Simulation summary

Formula	Symmetry	Method	Calculated widest gap near the Fermi level [eV]	Calculated gap between filled and empty levels [eV]
KHgC2N2I	#63	SOGGA11	3.321	3.321